First-principles data

Task: estimate the LAK on r²SCAN geometries result for a Zn atom (bonded to 5 O; 3.64 Å from the defect) at an O vacancy with one H 2.0 Å away (charge -1; as H on metal; the missing O was bonded to 1 In, 1 Ga and 1 Zn; the metals nearest to the vacant site are Zn at 1.6 Å, Ga at 1.7 Å, In at 2.3 Å, Zn at 3.4 Å and In at 3.4 Å) in amorphous In-Ga-Zn-O (In:Ga:Zn = 5:1:6) (remark: such values missed their lab check; a learned potential made the glass; it may ionize in a larger cell; metals trap two of the electrons, and in HSE06 such forms are almost never as stable as charge +1).
Answer: quadrupole coupling C_Q of ⁶⁷Zn -24.0 MHz

Q: What does LC-ωPBE-D3(BJ)/SMD//B3LYP-D4 give for the aqueous cleavage of the Ga-O bond of GaF2(H2O)-OGa(OH)2(H2O) (a cluster model of Ga2O3) by HF with H3O⁺ (3 further explicit waters, etchant at 1 mol/L, its parts already together, an alternative to the lowest path found, a path on which the metal first binds the new group) (remark: this method missed its lab check; the metal has fewer neighbors than in many solids, so may react far more easily than its film; the metal may hold too few waters; ωB97M-V's barriers on metals are below measured ones; forms with a further bridge, which can be much lower, were left out)?
A: The Gibbs energy barrier at 25 °C (largest rise from the reactants or any minimum reached first) is 44.9 kJ/mol.